Compound  Space group  Functional  E_form [eV atom⁻¹]  expt.
Ni31Si12 (nickel silicide)  P321  rVV10  -0.41  formation enthalpy -1850 kJ/mol, or -0.4459 eV/atom
beta-Ge3N4  P63/m  revPBE+D3  -0.06  Ge3N4 (phase not stated): formation enthalpy -63 kJ/mol, or -0.0933 eV/atom